When Eu2ZnCoO2Se2 (P3m1) is calculated with DFT-HSE06, the theoretical band gap is 0.88 eV.
We ran r2SCAN+rVV10 shifted to the HSE06 gap on Rb5AuI4 (I4/mmm) and found that its refractive index at long wavelengths is 1.78, its electronic permittivity is 3.18, its refractive index at 589 nm is 1.85, its birefringence at long wavelengths is 0.005, its birefringence at 589 nm is 0.013 and its Abbe number is 15.
We ran r2SCAN+U on SrCaMnTiO6 (P21) and found that its largest spin moment within a sphere is 2.53 μB and its best other order less best altermagnet is -0.2 meV per magnetic atom.
When Cs4PdP2S8 (P-1) is calculated with r2SCAN+rVV10, the formation energy is -1.04 eV/atom.
When La2Np2O9 (P-1) is calculated with r2SCAN+U, the volume is 14.7 Å³/atom.
When CsH5P2O6 (C2/c) is calculated with DFT-r2SCAN, the nearest neighbours (H–O) is 1.02 Å, the nearest neighbours (H–P) is 1.40 Å, the nearest neighbours (P–O) is 1.50 Å and the nearest neighbours (Cs–O) is 3.13 Å.
When Sc2Nb2C3 (C2/m) is calculated with DFT-r2SCAN, the elastic constant (C44) is 137 GPa, the elastic constant (C55) is 125 GPa, the elastic constant (C66) is 117 GPa, the elastic constant (C15) is 54.6 GPa, the elastic constant (C25) is 2.3 GPa and the elastic constant (C35) is 44.8 GPa.
We ran r2SCAN+rVV10 on Ag2MnSiSe4 (Pmn21) and found that its largest spin moment within a sphere is 4.26 μB and its best other order less best altermagnet is -4.5 meV per magnetic atom.